Calculated properties

hybrid DFT (HSE06) gives RuPt (P4/mmm, #123) a volume per atom of 14 Å^3/atom.
DFT (LDA) predicts that Si2H7NS (Cc, #9) (+1.5% biaxial strain in the (001) plane, other dimensions held) has an electron effective mass m* of 0.57 m_0.
DFT-PBEsol predicts that CaPO3 (R-3, #148) has a C13 of 112.2 GPa, a C33 of 297.6 GPa, a C44 of 40.98 GPa, a median optical excitation energy of 7.131 eV, a νH of 0.376 and a polycrystalline longitudinal elastic wave velocity vl of 7.934 km s⁻¹.
DFT-PBEsol predicts that PdCo3SiGe3 (Cm) has a DOS near EF (about ±0.2 eV) of 0.555 states/eV per atom.
DFT (r2SCAN) predicts that Hf7Mo (P4/mmm) (on the lattice of Ta7Mo) has a calculated bandgap energy of 0.0 eV.
PET-OMAD-S (machine-learned potential) gives BaTiIrGa (F-43m, #216) (remark: without LO-TO splitting) a top zone-centre optical mode of 180 cm⁻¹.
DFT-PBEsol predicts that TiNb2TaC4 (P2/m) has a DOS near EF (about ±0.2 eV) of 0.331 states/eV per atom.
SevenNet-0+D3(BJ) (machine-learned potential) predicts that Ba2AlNbO6 (Fm-3m) has a min. optical phonon freq. at Γ (imag. as negative) of 127.5 cm⁻¹.